formula & space group & system & functional & remark & result \\
\hline
4H-SiC & P63mc & Ga on C's site, 4H polytype, hexagonal (h) C site, neutral, 1 unpaired electron, 1e20 defects/cm³ & HSE06 (partly with r2SCAN force constants) + T-matrix and Boltzmann transport & the same calculation in r2SCAN missed its lab check; leaves out scattering by the defect's spin or reorientation; rough, as its electronic state depends on the k-points & mean inverse phonon lifetime at 2 THz from the defect mass difference alone 0.34 ns⁻¹; mean inverse phonon lifetime at 3 THz from the defect mass difference alone 2.1 ns⁻¹; mean inverse phonon lifetime at 4 THz from the defect mass difference alone 9.7 ns⁻¹; mean inverse phonon lifetime at 6 THz from the defect mass difference alone 150 ns⁻¹; mean inverse phonon lifetime at 8 THz from the defect mass difference alone 120 ns⁻¹; mean inverse phonon lifetime at 12 THz from the defect mass difference alone 59 ns⁻¹ \\
AlN (aluminium nitride) & - & Ti atom occupying an Al lattice site, charge -1, 2 unpaired electrons, no free-carrier scattering, 1e20 defects/cm³ & PBEsol (partly with r2SCAN force constants) + T-matrix and Boltzmann transport & the same calculation in r2SCAN missed its lab check on dopants that give free carriers; leaves out scattering by the defect's spin or reorientation & mean inverse phonon lifetime at 2 THz from the defect mass difference alone 0.087 ns⁻¹; mean inverse phonon lifetime at 3 THz from the defect mass difference alone 0.52 ns⁻¹; mean inverse phonon lifetime at 4 THz from the defect mass difference alone 2.1 ns⁻¹; mean inverse phonon lifetime at 6 THz from the defect mass difference alone 30 ns⁻¹; mean inverse phonon lifetime at 8 THz from the defect mass difference alone 35 ns⁻¹; mean inverse phonon lifetime at 12 THz from the defect mass difference alone 28 ns⁻¹ \\
bixbyite indium sesquioxide & Ia$\bar{3}$, No. 206 & Fe atom occupying an In lattice site, S6-symmetric In site, charge +1, 4 unpaired electrons, no free-carrier scattering, 1e20 defects/cm³ & r2SCAN + T-matrix and Boltzmann transport & this method missed its lab check on dopants that give free carriers; leaves out scattering by the defect's spin or reorientation; the change in the bonds probably reaches beyond the atoms calculated & mean inverse phonon lifetime at 0.5 THz from the defect mass difference alone 0.0041 ns⁻¹; mean inverse phonon lifetime at 1 THz from the defect mass difference alone 0.062 ns⁻¹; mean inverse phonon lifetime at 1.5 THz from the defect mass difference alone 0.32 ns⁻¹; mean inverse phonon lifetime at 2 THz from the defect mass difference alone 1.1 ns⁻¹; mean inverse phonon lifetime at 3 THz from the defect mass difference alone 10 ns⁻¹; mean inverse phonon lifetime at 4 THz from the defect mass difference alone 23 ns⁻¹ \\
α-Al2O3 & R-3c & H on O's site, charge -2, 1 unpaired electron, H relaxed off the site, like an interstitial beside a vacancy, no free-carrier scattering, 1e20 defects/cm³ & HSE06 (partly with r2SCAN force constants) + T-matrix and Boltzmann transport & the same calculation in r2SCAN missed its lab check on dopants that give free carriers; leaves out scattering by the defect's spin or reorientation & mean inverse phonon lifetime at 2 THz from the defect mass difference alone 0.021 ns⁻¹; mean inverse phonon lifetime at 3 THz from the defect mass difference alone 0.098 ns⁻¹; mean inverse phonon lifetime at 4 THz from the defect mass difference alone 0.29 ns⁻¹; mean inverse phonon lifetime at 6 THz from the defect mass difference alone 1.2 ns⁻¹; mean inverse phonon lifetime at 8 THz from the defect mass difference alone 2.4 ns⁻¹; mean inverse phonon lifetime at 12 THz from the defect mass difference alone 12 ns⁻¹ \\
wurtzite ZnO & P63mc & Cr on Zn's site, charge +1, 3 unpaired electrons, no free-carrier scattering, 1e20 defects/cm³ & r2SCAN + T-matrix and Boltzmann transport & this method missed its lab check on dopants that give free carriers; leaves out scattering by the defect's spin or reorientation & mean inverse phonon lifetime at 1.5 THz from the defect mass difference alone 0.039 ns⁻¹; mean inverse phonon lifetime at 2 THz from the defect mass difference alone 0.14 ns⁻¹; mean inverse phonon lifetime at 3 THz from the defect mass difference alone 1.8 ns⁻¹; mean inverse phonon lifetime at 4 THz from the defect mass difference alone 3.7 ns⁻¹ \\
GaAs (gallium(III) arsenide) & - & Ir atom occupying a Ga lattice site, charge +1, 1 unpaired electron, no free-carrier scattering, 1e20 defects/cm³ & r2SCAN + T-matrix and Boltzmann transport & this method missed its lab check on dopants that give free carriers; leaves out scattering by the defect's spin or reorientation; rough, as its electronic state depends on the k-points & mean inverse phonon lifetime at 0.5 THz from the defect mass difference alone 0.037 ns⁻¹; mean inverse phonon lifetime at 1 THz from the defect mass difference alone 1.0 ns⁻¹; mean inverse phonon lifetime at 1.5 THz from the defect mass difference alone 21 ns⁻¹; mean inverse phonon lifetime at 2 THz from the defect mass difference alone 62 ns⁻¹; mean inverse phonon lifetime at 3 THz from the defect mass difference alone 24 ns⁻¹; mean inverse phonon lifetime at 4 THz from the defect mass difference alone 8.7 ns⁻¹ \\
rhombohedral ZnInGaO$_{4}$ (IGZO) & R3m, No. 160 & Ce atom occupying a Ga lattice site, ordered model, charge +1, no free-carrier scattering, 1e20 defects/cm³ & HSE06 (partly with r2SCAN force constants) + T-matrix and Boltzmann transport & the same calculation in r2SCAN missed its lab check on dopants that give free carriers; the real, disordered material conducts heat much less well & mean inverse phonon lifetime at 0.5 THz from the defect mass difference alone 0.0058 ns⁻¹; mean inverse phonon lifetime at 1 THz from the defect mass difference alone 0.099 ns⁻¹; mean inverse phonon lifetime at 1.5 THz from the defect mass difference alone 0.64 ns⁻¹; mean inverse phonon lifetime at 2 THz from the defect mass difference alone 2.0 ns⁻¹; mean inverse phonon lifetime at 3 THz from the defect mass difference alone 3.9 ns⁻¹; mean inverse phonon lifetime at 4 THz from the defect mass difference alone 36 ns⁻¹ \\
cubic C (carbon) & Fd$\bar{3}$m, No. 227 & substitutional Mo dopant, charge +2, Mo relaxed off the site, no free-carrier scattering, 1e20 defects/cm³ & r2SCAN + T-matrix and Boltzmann transport & this method missed its lab check on dopants that give free carriers & mean inverse phonon lifetime at 4 THz from the defect mass difference alone 3.3 ns⁻¹; mean inverse phonon lifetime at 6 THz from the defect mass difference alone 40 ns⁻¹; mean inverse phonon lifetime at 8 THz from the defect mass difference alone 610 ns⁻¹; mean inverse phonon lifetime at 12 THz from the defect mass difference alone 140 ns⁻¹; mean inverse phonon lifetime at 16 THz from the defect mass difference alone 65 ns⁻¹; mean inverse phonon lifetime at 24 THz from the defect mass difference alone 76 ns⁻¹ \\
m-zirconium oxide & - & Sn atom occupying a Zr lattice site, neutral, 1e20 defects/cm³ & HSE06 (partly with r2SCAN force constants) + T-matrix and Boltzmann transport & the same calculation in r2SCAN missed its lab check; the host's anharmonic force constants fit less well than usual & mean inverse phonon lifetime at 8 THz from the defect mass difference alone 7.3 ns⁻¹ \\
InAs (indium(III) arsenide) & - & Ni atom occupying an In lattice site, neutral, 3 unpaired electrons, 1e20 defects/cm³ & r2SCAN + T-matrix and Boltzmann transport & this method missed its lab check; leaves out scattering by the defect's spin or reorientation; the change in the bonds probably reaches beyond the atoms calculated; the host's gap nearly or wholly closes in this functional & mean inverse phonon lifetime at 0.5 THz from the defect mass difference alone 0.015 ns⁻¹; mean inverse phonon lifetime at 1 THz from the defect mass difference alone 0.35 ns⁻¹; mean inverse phonon lifetime at 1.5 THz from the defect mass difference alone 4.9 ns⁻¹; mean inverse phonon lifetime at 2 THz from the defect mass difference alone 18 ns⁻¹ \\
monoclinic gallia & - & Bi atom occupying a Ga lattice site, octahedral Ga site, neutral, 1e20 defects/cm³ & HSE06 (partly with r2SCAN force constants) + T-matrix and Boltzmann transport & the same calculation in r2SCAN missed its lab check; the longest shear waves are probably too slow & mean inverse phonon lifetime at 1 THz from the defect mass difference alone 0.39 ns⁻¹ \\
AlAs (aluminium arsenide) & - & Ge atom occupying an As lattice site, charge +1, 2 unpaired electrons, no free-carrier scattering, 1e20 defects/cm³ & PBEsol (partly with r2SCAN force constants) + T-matrix and Boltzmann transport & the same calculation in r2SCAN missed its lab check on dopants that give free carriers; leaves out scattering by the defect's spin or reorientation; rough, as its electronic state depends on the k-points; sensitive to a small gap between the defect's levels & mean inverse phonon lifetime at 0.5 THz from the defect mass difference alone 1.9e-05 ns⁻¹; mean inverse phonon lifetime at 1 THz from the defect mass difference alone 0.00035 ns⁻¹; mean inverse phonon lifetime at 1.5 THz from the defect mass difference alone 0.0023 ns⁻¹; mean inverse phonon lifetime at 2 THz from the defect mass difference alone 0.014 ns⁻¹; mean inverse phonon lifetime at 3 THz from the defect mass difference alone 0.093 ns⁻¹; mean inverse phonon lifetime at 4 THz from the defect mass difference alone 0.10 ns⁻¹ \\
GaN (gallium(III) nitride) & - & Mn atom occupying a Ga lattice site, charge +2, 2 unpaired electrons, no free-carrier scattering, 1e20 defects/cm³ & PBEsol (partly with r2SCAN force constants) + T-matrix and Boltzmann transport & the same calculation in r2SCAN missed its lab check on dopants that give free carriers; leaves out scattering by the defect's spin or reorientation; the change in the bonds probably reaches beyond the atoms calculated; from a small supercell, whose images affect the defect strongly & mean inverse phonon lifetime at 1 THz from the defect mass difference alone 0.0022 ns⁻¹; mean inverse phonon lifetime at 1.5 THz from the defect mass difference alone 0.011 ns⁻¹; mean inverse phonon lifetime at 2 THz from the defect mass difference alone 0.037 ns⁻¹; mean inverse phonon lifetime at 3 THz from the defect mass difference alone 0.22 ns⁻¹; mean inverse phonon lifetime at 4 THz from the defect mass difference alone 1.2 ns⁻¹; mean inverse phonon lifetime at 6 THz from the defect mass difference alone 7.1 ns⁻¹ \\